DFT results

Within DFT-LDA, BaSr3Au4Sn2 in #5 (remark: doubtful: it includes the strain energy of another functional's geometry) is found to have an enthalpy of formation of -0.75 eV per atom. The (010) facet of YScIn2N4 in #11 (t_film = 5.0 Å) was studied in HSE06 hybrid DFT, where its theoretical VBM–CBM gap equals 1.51 eV. TiMo in #59 was studied in PET-OMat-S (machine-learned potential), where its volume per atom equals 16.1 Å3/atom. A two-dimensional crystal of Nb2Sn3S10 in #12 (1 ML) was studied in r2SCAN meta-GGA, where its CBM depth below vacuum equals 5.68 eV. Within DFT-LDA, the (110) facet of CaAuZn3 in #63 (t_film = 5.1 Å) is found to have a WF of 3.47 eV. Within r²SCAN+SOC, the (100) facet of BaPt2Al2 in #129 (t_film = 4.4 Å) is found to have a surface formation energy of 0.85 J m⁻². The (11-20) surface of CuZnAs in P63mc (4.1 Å film) was studied in r²SCAN+SOC, where its CBM depth below vacuum equals 5.64 eV. Within r2SCAN meta-GGA, the (001) surface of BaPtGa in P213 (6.8 Å film) is found to have a theoretical VBM–CBM gap of 0.00 eV. The (11-20) surface of PdWP2 in P63/mmc (8.5 Å film) was studied in HSE06 hybrid DFT (remark: doubtful: it includes the strain energy of another functional's geometry), where its surface formation energy equals 1.86 J m⁻². VMoAs4 in #8 was studied in PET-OMat-S (machine-learned potential), where its enthalpy of formation equals -0.31 eV per atom. Within r2SCAN meta-GGA, a neutral O_i center in Cu5ZnO8 in #216 (28 atoms per supercell, pure elements as reference) is found to have an energy of formation of 1.66 eV. A film with its surfaces parallel to the (11-20) planes of BaGeAs (roughly 9 Å in thickness, outermost As sites occupied by P) was studied in LDA+SOC, where its WF equals 3.30 eV. A neutral Te_Se center (site 2 of 4) in Pb6SnSe4Te3 in #8 (simulation box of 42 atoms) was studied in r2SCAN meta-GGA, where its theoretical widest DOS gap near the Fermi level EF equals 0.611 eV and its theoretical E_gap (HOMO-LUMO) equals 0.611 eV. Hf substituting for Ta in Ta2Mn3Ge in R-3m (1 in 8) was studied in PET-OMat-S (machine-learned potential), where its substitutional energy equals -0.17 eV. The (110) facet of NaAuC2 in #123 (t_film = 7.9 Å) was studied in HSEsol, where its theoretical lowest direct band-gap energy E_dir equals 2.440 eV. Within revTPSS, ZnCdW2Se8 in #3 (remark: doubtful: it includes the strain energy of another functional's geometry) is found to have a formation energy referenced to the Pnc2 phases of ZnWSe4 and CdWSe4 of 3.845 meV per atom. A P_O center in LiFeC2O6 in #148 (site fraction 1/24) was studied in r2SCAN meta-GGA (remark: not the ground state), where its lattice parameter a equals 4.714 angstrom, its c-axis lattice parameter equals 15.22 angstrom, its average nearest-neighbor distance at the doped site equals 1.739 angstrom and its atomic volume change ΔΩ/Ω0 equals 5.759 %. Within r2SCAN meta-GGA, the (100) surface of Zn5S2SeTe2 in I-4m2 (6.1 Å film) is found to have an ionization potential of 5.28 eV. Within GGA-PBEsol, a Tl_Ge center in PdGeS in #29 (site fraction 1/8) is found to have a theoretical E_gap (HOMO-LUMO) of 0.000 eV. A S_Te center (3-fold site) in alpha-Bi2Te3 (site fraction 1/21) was studied in r²SCAN+D3(BJ) (remark: doubtful: the k-mesh, or the interpolation on it, may be too coarse), where its c-axis lattice parameter equals 31.57 angstrom and its atomic volume change ΔΩ/Ω0 equals -1.058 %. Within AM05, a Mn_Ir center in Nb3Ir in #223 (site fraction 1/8) is found to have a density of electronic states g(E) within roughly 0.4 eV on either side of the Fermi level of 0.756 states/eV per atom. Within GGA-PBEsol, a N_O center in CaLa2O4 in #227 (site fraction 1/32) is found to have a total spin moment ms of the cell of 1 μ_B and a largest local spin magnetic moment μ_spin of 0.701 μ_B. A neutral V_Fr center in Fr2Ni3S4 in #69 (36 atoms per supercell, pure elements as reference) was studied in HSE06 hybrid DFT (remark: doubtful: it includes the strain energy of another functional's geometry), where its energy of formation equals 2.91 eV. Within r2SCAN meta-GGA, a neutral P vacancy (site 2 of 2) in Al3N2P in Cm (36-atom cell) is found to have a theoretical widest DOS gap near the Fermi level EF of 0.628 eV and a theoretical E_gap (HOMO-LUMO) of 0.628 eV. Pt3AgCu4 in Pmm2 was studied in HSE03, where its density of electronic states g(E) within roughly 0.4 eV on either side of the Fermi level equals 0.363 states/eV per atom. Within HISS, a sheet of Hf2PtSe4Te2 in Cm (1 layer) is found to have a theoretical VBM–CBM gap of 1.01 eV. Within r2SCAN meta-GGA, the (001) facet of AgCu4 in #12 (t_film = 12.4 Å) (remark: doubtful) is found to have a density of electronic states g(E) within roughly 0.2 eV on either side of the Fermi level of 0.326 states/eV per atom. Within r2SCAN meta-GGA, a Ti_Hf center in cotunnite HfO2 in #62 (site fraction 1/16) is found to have a lattice parameter a of 5.528 angstrom, a b-axis length of 3.313 angstrom, a c-axis lattice parameter of 6.448 angstrom, an average nearest-neighbor distance at the 9-coordinate dopant site of 2.250 angstrom and an atomic volume change ΔΩ/Ω0 of -0.650 %. Within r²SCAN+rVV10, the (10-10) facet of YNiSn in #189 (t_film = 12.5 Å) is found to have a density of electronic states g(E) within roughly 0.2 eV on either side of the Fermi level of 0.615 states/eV per atom. Within N12, Zr3SnSi in #65 is found to have an enthalpy of formation of -0.88 eV per atom. Within HSE06 hybrid DFT, a neutral Ti-on-Pt antisite (site 3 of 3) in Ti4CoPt3Si4 in Pm (24-atom cell) is found to have a density of electronic states g(E) within roughly 0.4 eV on either side of the Fermi level of 0.400 states/eV per atom. Within GGA-PBEsol, Na2PtC6N6 in #162 is found to have a lattice parameter a of 6.617 angstrom, a c-axis lattice parameter of 6.758 angstrom, a density ρ of 2.573 g/cm^3, an average nearest-neighbor distance of 1.403 angstrom and an average distance from Na to its 6 nearest neighbors of 2.524 angstrom.